| compound | symmetry | case | theory | remark | result |
|---|---|---|---|---|---|
| indium gallium zinc oxide | No. 160 | interstitial fluorine (F_{i}), ordered approximant, net defect charge -1 e, 1×10²⁶ defects/m³, e-ph scattering omitted | HSE06 (partly with r2SCAN force constants) + T-matrix and Boltzmann transport | the same calculation in r2SCAN missed its lab check on dopants that give free carriers; the defect's scattering is probably a little low; the real, disordered material conducts heat much less well | average phonon-defect scattering rate at 0.5 THz due to force-constant changes only 0.024 ns⁻¹; average phonon-defect scattering rate at 1 THz due to force-constant changes only 0.38 ns⁻¹; average phonon-defect scattering rate at 1.5 THz due to force-constant changes only 1.9 ns⁻¹; average phonon-defect scattering rate at 2 THz due to force-constant changes only 8.2 ns⁻¹; average phonon-defect scattering rate at 3 THz due to force-constant changes only 49 ns⁻¹; average phonon-defect scattering rate at 4 THz due to force-constant changes only 42 ns⁻¹ |
| quartz (silica) | No. 154 | substitutional fluorine impurity at the oxygen site adjacent to a substitutional arsenic impurity at the silicon site (F_{O}–As_{Si}), charge -2, atom: As with 2 O at 1.83 Å and 1 Si at 2.50 Å, part of the defect | HSE06 ΔSCF on r2SCAN geometries | such values missed their lab check | As 3d binding energy minus that of arsenic substituting for silicon in charge state +1 -6.28 eV |